r²SCAN predicts that ZnMo2O7 (Pa-3) has a formation energy of -1.98 eV/atom.
r²SCAN predicts that Rb3BaIO6 (R-3c) has a shear elastic modulus of 14 GPa and a Young modulus of 37 GPa.
r2SCAN+rVV10 gives Li2Ca2MgSn2Te6 (R-3m) a decomposition energy ΔEd (compound minus competing phases) of 37 meV per atom.
r2SCAN+rVV10 predicts that Cs2LiSbCl6 (Fm-3m) has a net magnetic moment μ of 0.00 Bohr magnetons per atom.
HSE predicts that PbLaRhTiO6 (R3) has a calculated Eg of 2.75 eV.
r²SCAN gives Sr3Ti4O11 (Cmmm) a formation energy of -3.40 eV/atom.
r2SCAN, from the Fermi surface predicts that W2OsRh3 (P2/c) has a mean free-carrier plasma frequency ωpl of 4.41 eV.
r²SCAN predicts that Bi2TeO6 (Cmce) has a net magnetic moment μ of 0.00 Bohr magnetons per atom.
r²SCAN gives LaMgSn (Pnma) a formation energy of -0.70 eV/atom.
HSE predicts that Rb2CuTaSe4 (Fddd) has a calculated smallest valence-to-conduction band separation at the same k-point of 2.71 eV.
r²SCAN predicts that HfWC (P3m1) has a density of 14.81 g/cm^3, an atomisation energy per atom of 7.76 eV/atom and a Fermi-level density of states of 0.204 per eV per atom.
r²SCAN gives the Sc2HfN3 (130) surface (Immm) a vacuum work function of 2.00 eV.
r²SCAN gives strontium acetylide-I a density of 3.24 g/cm^3, a decomposition energy ΔEd (compound minus competing phases) of 11 meV per atom and an atomisation energy per atom of 5.81 eV/atom. Experiment gives it a density of 3.19 g/cm³ (pycnometry).
HSEsol predicts that tetragonal barium carbodiimide has a formation energy of -0.86 eV/atom. In the lab, BaCN2 (phase not stated) shows a formation enthalpy of -63.6 kcal/mol, or -0.689 eV/atom (298 K).
r²SCAN gives W2Al (P4/nmm) a formation energy of -0.06 eV/atom.
r²SCAN gives GaBAs2 (Pna21) a B0 of 100 GPa.
r²SCAN gives CsW2O6 (R3m) an atomic volume of 15.3 Å^3/atom.
HSE gives MnSnO4 (Cmmm) an atomic volume of 10.6 Å^3/atom.
r2SCAN+rVV10 predicts that the Cu2Si2S5 (100) surface (Cmc21) (against: water) has a VBM depth below vacuum (semi-local functional) of 5.20 eV and an electron affinity χ from a semilocal functional of 3.39 eV.
HSE predicts that LiGdMgSiO4F2 (I41/acd) (remark: the magnetic order is undecided) has a net magnetic moment μ of 0.00 Bohr magnetons per atom.
r²SCAN predicts that Hf3B3Sb2 (P-3m1) has a formation energy of -0.70 eV/atom.
r2SCAN+rVV10 predicts that the (110) surface of LiInSe2 (Pna21) has a surface energy γ of 0.55 J m⁻².
HSE gives ordered RuTe0.5S1.5 (R3) a calculated smallest valence-to-conduction band separation at the same k-point of 1.72 eV.
r2SCAN+U ΔSCF, scaled to measurement predicts that Li4Sr3Si2N6 (C2/m) has an estimated energy of the first Ce³⁺ 4f–5d absorption band of 1.75 eV.